DFT results

Task: estimate the AM05 result for Sn substituting for Si in Sc3PdAl3Si2 (space group P31m) (1 in 6) (remark: doubtful: it includes the strain energy of another functional's geometry).
Answer: energy of substitution 0.9 eV